DFT results

r2SCAN predicts that triclinic ordered Mg0.5Cd0.5Se0.25S0.75 in P1 has a mean electronic dielectric constant ε_∞ of 4.966 and an orientationally averaged refractive index in the long-wavelength limit of 2.228.
r2SCAN gives monoclinic In2STe2 in Cc a mean electronic dielectric constant ε_∞ of 7.086 and an orientationally averaged refractive index in the long-wavelength limit of 2.662.
r²SCAN+D3(BJ) gives Be2Zn3SSe4 in R3m a mean electronic dielectric constant ε_∞ of 5.850, an orientationally averaged refractive index in the long-wavelength limit of 2.419 and an optical anisotropy Δn (n_e − n_o) of 0.015.
PBEsol predicts that trigonal AlIn5P6 in P3m1 (remark: doubtful) has a mean electronic dielectric constant ε_∞ of 10.31 and an orientationally averaged refractive index in the long-wavelength limit of 3.211.
r²SCAN+D3(BJ)-ATM gives ZnTa2N4 in Fd-3m (remark: doubtful) a mean electronic dielectric constant ε_∞ of 11.07 and an orientationally averaged refractive index in the long-wavelength limit of 3.328.
r²SCAN+D4 gives monoclinic ordered AlP0.4As0.6 in C2 a mean electronic dielectric constant ε_∞ of 7.862 and an orientationally averaged refractive index in the long-wavelength limit of 2.804.
r²SCAN+D3(BJ) gives rhombohedral Sc2Zn2MgO6 in R3m (on the lattice of MgZn2In2O6) a mean electronic dielectric constant ε_∞ of 3.880, an orientationally averaged refractive index in the long-wavelength limit of 1.970 and an optical anisotropy Δn (n_e − n_o) of -0.046.
PBEsol gives orthorhombic TlK2I3 in Immm a mean electronic dielectric constant ε_∞ of 3.848 and an orientationally averaged refractive index in the long-wavelength limit of 1.962.
PBEsol predicts that Li3BrICl in Cc has a mean electronic dielectric constant ε_∞ of 2.967 and an orientationally averaged refractive index in the long-wavelength limit of 1.723.
PBEsol predicts that tetragonal CaCs2I2Cl2 in I4/mmm has a mean electronic dielectric constant ε_∞ of 2.818, an orientationally averaged refractive index in the long-wavelength limit of 1.679 and an optical anisotropy Δn (n_e − n_o) of -0.061.
r²SCAN+D4 predicts that tetragonal ordered Sr0.5Ca0.5O in P4/mmm has a mean electronic dielectric constant ε_∞ of 3.533, an orientationally averaged refractive index in the long-wavelength limit of 1.880 and an optical anisotropy Δn (n_e − n_o) of 0.001.
BLYP gives rhombohedral ordered Mg1.5Zn0.5SnO4 in R-3m a mean electronic dielectric constant ε_∞ of 3.958 and an orientationally averaged refractive index in the long-wavelength limit of 1.990.
AM05 predicts that rhombohedral BiCaBaSbO6 in R3 has a mean electronic dielectric constant ε_∞ of 5.147, an orientationally averaged refractive index in the long-wavelength limit of 2.269 and an optical anisotropy Δn (n_e − n_o) of -0.096.
PBEsol gives monoclinic ordered Mg0.25Hg0.25Zn0.25Cd0.25Te in Cm (remark: doubtful) a mean electronic dielectric constant ε_∞ of 9.123 and an orientationally averaged refractive index in the long-wavelength limit of 3.020.
PBEsol predicts that monoclinic In2AgS3I in Cm (remark: doubtful) has a mean electronic dielectric constant ε_∞ of 6.974 and an orientationally averaged refractive index in the long-wavelength limit of 2.641.
PBEsol gives monoclinic Fr3AtI2Br3Cl3 in Cm a mean electronic dielectric constant ε_∞ of 3.829 and an orientationally averaged refractive index in the long-wavelength limit of 1.957.